Calculated properties

ZnO (wurtzite), Sn content 2.08% of cation sites, compensating cation vacancies 2.08% of cation sites, zero pressure, one Zn46SnO48 SQS, single-domain state by DFT (r2SCAN) (remark: not checked against measurements) → C11 197 GPa, C12 121 GPa, C13 103 GPa, C33 191 GPa, C44 37 GPa
wurtzite GaN with Be on 12.5% of the cation sites and Ge on 12.5% of the cation sites, stress-free, one quasi-random Ga36Be6Ge6N48 cell, single domain by hybrid DFT (HSE06) (remark: not checked against measurements) → C11 371 GPa, C12 127 GPa, C13 93 GPa, C33 391 GPa, C44 104 GPa
polar orthorhombic (Pca21) HfO2 with Li on 6.25% of the cation sites and compensating vacancies on 4.69% of the O sites, stress-free, one quasi-random Hf30Li2O61 cell, single domain, axis 1 the long one and 3 along the polarization as counted from fluorite by hybrid DFT (HSE06) (remark: not checked against measurements) → C11 299 GPa, C22 382 GPa, C33 398 GPa, C23 125 GPa, C13 95 GPa, C12 123 GPa
polar Pca2₁ phase of ZrO2 with 3.12 cat.% Si and 3.12 cat.% Sn, mechanically free, single Zr30SiSnO64 SQS, monodomain, long axis as 1, polarization as 3, sign of P taken from the fluorite reference by r2SCAN+rVV10 (remark: not checked against measurements) → C11 304 GPa, C22 361 GPa, C33 366 GPa, C23 118 GPa, C13 85 GPa, C12 111 GPa
polar orthorhombic (Pca21) HfO2 with S on 1.56% of the anion sites, stress-free, Hf32O63S cell, single domain, axis 1 the long one and 3 along the polarization as counted from fluorite by DFT (LDA) (remark: not checked against measurements) → C11 424 GPa, C22 404 GPa, C33 385 GPa, C23 139 GPa, C13 132 GPa, C12 175 GPa
S-for-anion substituted Pca21 HfO2, 3.12% of the anion sites, cell and ions relaxed to zero stress, Hf32O62S2 cell, single-domain state, 1 along the long axis, 3 along P measured from the fluorite phase by DFT (LDA) (remark: not checked against measurements) → C11 417 GPa, C22 385 GPa, C33 365 GPa, C23 137 GPa, C13 130 GPa, C12 180 GPa
Zn0.67Mg0.33O (wurtzite), Si content 4.17% of cation sites, compensating cation vacancies 4.17% of cation sites, zero pressure, one Zn28Mg16Si2O48 SQS, single-domain state by hybrid DFT (HSE06) (remark: not checked against measurements) → C11 187 GPa, C12 100 GPa, C13 83 GPa, C33 166 GPa, C44 45 GPa
arsenic-substituted Al0.67Sc0.33N in the wurtzite structure at an anion-site concentration of 8.33%, zero pressure, one Al32Sc16N44As4 SQS, single-domain state by r2SCAN+rVV10 (remark: not checked against measurements) → C11 285 GPa, C12 140 GPa, C13 110 GPa, C33 249 GPa, C44 86 GPa
polar Pca2₁ phase of ZrO2 with 6.25 cat.% Mg and 6.25 cat.% W, mechanically free, single Zr28Mg2W2O64 SQS, monodomain, long axis as 1, polarization as 3, sign of P taken from the fluorite reference by DFT (r2SCAN) (remark: not checked against measurements) → C11 285 GPa, C22 360 GPa, C33 359 GPa, C23 113 GPa, C13 74 GPa, C12 106 GPa
polar orthorhombic (Pca21) HfO2 with N on 3.12% of the anion sites and compensating vacancies on 1.56% of the O sites, (001) film at -2% biaxial strain, Hf32O61N2 cell, single domain, axis 1 the long one and 3 along the polarization as counted from fluorite by DFT (PBEsol) (remark: not checked against measurements) → C11 455 GPa, C22 405 GPa, C33 431 GPa, C23 155 GPa, C13 146 GPa, C12 201 GPa
Pca2₁ ZrO2 with 12.5% Sc on cation sites, compensated by vacancies on 3.12% of O sites, (001) layer strained biaxially by -2%, random alloy modelled by a single Zr28Sc4O62 SQS, no domain walls, long axis as 1 and polarization direction as 3, fluorite taken as the nonpolar reference by DFT (PBEsol) (remark: not checked against measurements; the polar phase is strongly distorted) → C11 330 GPa, C22 408 GPa, C33 413 GPa, C23 160 GPa, C13 97 GPa, C12 191 GPa
polar Pca2₁ phase of HfO2 with 6.25 cat.% Ca and 12.5 cat.% Nb, mechanically free, single Hf26Nb4Ca2O64 SQS, monodomain, long axis as 1, polarization as 3, sign of P taken from the fluorite reference by r2SCAN+rVV10 (remark: not checked against measurements; linear only in small strains) → C11 355 GPa, C22 393 GPa, C33 387 GPa, C23 132 GPa, C13 117 GPa, C12 138 GPa
polar orthorhombic (Pca21) Hf0.5Zr0.5O2 with Sr on 3.12% of the cation sites and W on 3.12% of the cation sites, stress-free, one quasi-random Hf15Zr15SrWO64 cell, single domain, axis 1 the long one and 3 along the polarization as counted from fluorite by r2SCAN+rVV10 (remark: not checked against measurements) → C11 345 GPa, C22 384 GPa, C33 366 GPa, C23 126 GPa, C13 101 GPa, C12 135 GPa
polar orthorhombic (Pca21) Hf0.25Zr0.75O2 with La on 6.25% of the cation sites and compensating vacancies on 1.56% of the O sites, stress-free, one quasi-random Zr23Hf7La2O63 cell, single domain, axis 1 the long one and 3 along the polarization as counted from fluorite by DFT (r2SCAN) (remark: not checked against measurements) → C11 326 GPa, C22 354 GPa, C33 359 GPa, C23 120 GPa, C13 100 GPa, C12 126 GPa
Pca2₁ HfO2 with 6.25% La on cation sites, compensated by vacancies on 1.56% of O sites, (001) layer strained biaxially by 0%, random alloy modelled by a single Hf30La2O63 SQS, no domain walls, long axis as 1 and polarization direction as 3, fluorite taken as the nonpolar reference by DFT (r2SCAN) (remark: not checked against measurements) → C11 343 GPa, C22 374 GPa, C33 379 GPa, C23 126 GPa, C13 104 GPa, C12 132 GPa
Se-for-anion substituted Pca21 HfO2, 3.12% of the anion sites, cell and ions relaxed to zero stress, Hf32O62Se2 cell, single-domain state, 1 along the long axis, 3 along P measured from the fluorite phase by hybrid DFT (HSE06) (remark: not checked against measurements) → C11 361 GPa, C22 368 GPa, C33 365 GPa, C23 126 GPa, C13 102 GPa, C12 152 GPa